First-principles data

We ran r²SCAN with HSE06 band edges on interstitial B in BiB3O6 [Pca21] (remark: further charges may be stable) and found that its zero-phonon energy for hole capture at a centre of charge +1 is 3.08 eV, its structural relaxation energy after a defect of charge +1 captures a hole is 1.09 eV, its free-to-bound emission peak (radiative hole capture, initial q = +1) is 1.99 eV and its FWHM at 300 K of the luminescence from hole capture by a centre of charge +1 is 0.78 eV.
When electrons in the conduction band of monoclinic Y2WO6 is calculated with r²SCAN + spin-orbit coupling (remark: The electrons are so heavy that they may hop rather than move in bands, which the calculation assumes), the (S²σ/τ)_max at T = 600 K is 9.8 ×10¹⁰ W/(m K² s) and the (S²σ/τ)_max at T = 900 K is 8.8 ×10¹⁰ W/(m K² s).